First-principles data

monoclinic Br2 H6 N2 in C2/m, #12
functional: r2SCAN+D4
magnetic moment: 0.00 μB per atom